crystal, symmetry, system, functional, result
Cd4MgS4Te, No. 119, -, PET-MAD-S 1.6 (machine-learned potential), mean atomic volume 27 Å3/atom
RbSbO2, No. 15, -, DFT-PBEsol, "lowest q = 0 optical phonon frequency ν_opt (minus sign if imaginary) 53.17 1/cm; relative permittivity ε_r (electronic contribution, averaged over directions) 3.699; zero-frequency electronic refractive index (directional average) 1.923"
Sb2O3, No. 14, -1.2% isotropic strain within the (010) plane, DFT (LDA), E(ε) − E(0) 1.791 meV per atom; ⟨σ_∥⟩ (tension positive) -1.493 GPa
TaPt, No. 51, -, HSE12s, electronic density of states near the Fermi level (within about 0.4 eV) 0.630 states/eV per atom
MgTiF6, No. 148, -, DFT-PBEsol, lowest q = 0 optical phonon frequency ν_opt (minus sign if imaginary) 14.14 1/cm
HfTiMoNi, No. 216, -, r²SCAN+rVV10, E_form -0.2 eV atom⁻¹
Al2BPAs2, P3m1, -, DFT-PBEsol, mean atomic volume 19 Å3/atom
MgTiAuZn, No. 216, -, DFT-r2SCAN, mean atomic volume 16 Å3/atom
Y3Ag4InSe8, No. 12, with the lattice vectors of Y3Ag4InS8, M05, theoretical E_g^dir 2.359 eV
MgTa2S6, No. 12, -, MS0, electron band mass 1.29 m_0
CaCu2SiS4, I-42m, -, mBJ, electron band mass 0.96 m_0
Pd2Te2SeS, No. 6, -, DFT-r2SCAN, theoretical energy band gap 0.0 eV